Boltzmann equation in r²SCAN gives NdMn4Si2 [P42/mnm] (temperature: 300) a mean width of the phonons, as a share of their frequency, at 300 K by the Boltzmann equation in r2SCAN of 0.93 % and a share of the lattice thermal conductivity that is tunnelling between modes at 300 K by the Boltzmann equation in r2SCAN of 1.88 %.

Boltzmann equation in r²SCAN predicts that half-Heusler MgNiSb [F-43m, no. 216] (temperature: 300) has a mean width of the phonons, as a share of their frequency, at 300 K by the Boltzmann equation in r2SCAN of 1.43 % and a share of the lattice thermal conductivity that is tunnelling between modes at 300 K by the Boltzmann equation in r2SCAN of 0.54 %.

Boltzmann equation in r²SCAN predicts that CuIn2AsTe2 [I-4m2] (temperature: 300) has a mean width of the phonons, as a share of their frequency, at 300 K by the Boltzmann equation in r2SCAN of 1.25 % and a share of the lattice thermal conductivity that is tunnelling between modes at 300 K by the Boltzmann equation in r2SCAN of 0.78 %.